DFT results

PtSi deposition on the Si-terminated (011) face of PtSi (indexed with b < a < c) by thermal ALD with successive exposures to Pt(CH2CHCH2)2 and SiH3Cl (doses: 10 Pa for 2 s then 100 Pa for 10 s, with 5 s purges) was studied in a mean-field microkinetic model on RPBE//rev-vdW-DF2 (worse than guessing on published processes) (remark: this model missed its lab check; growth from the precursor alone may be false; the model has no sink for the precursor's carbon, so any that stays limits growth; some by-products' volatility is assumed; saturation is unsure, as dense layers rebuild the surface; no growth of PtSi, with solid C favoured; that may be false, as this functional puts deposition too far uphill; not yet steady), where its net Pt growth per cycle (200 °C) equals 0.0066 atoms/nm², its net Si growth per cycle (200 °C) equals 0.0054 atoms/nm², its net Pt growth per cycle (300 °C) equals 0.00 atoms/nm² and its net Si growth per cycle (300 °C) equals 0.00 atoms/nm².
Within r2SCAN, the (-101) twin plane in monoclinic HfO2 (remark: not checked against measurements) is found to have a work of separation of 2.49 J/m².
Within PBE0-D3(BJ)//ωB97X-D3(BJ), the gas-phase dissociative ionization e⁻ + Mo(O)H → MoO⁺ + H + 2 e⁻ (remark: not checked against measurements; a ground state's spin is unsure) is found to have a thermochemical threshold energy at 0 K of 10.47 eV.
Within ωB97M(2)//PBE0-D3(BJ), the gas-phase reaction ZrCl3I → ZrCl3 + I (remark: not checked against measurements) is found to have a bond dissociation enthalpy at 298 K of 328.2 kJ/mol.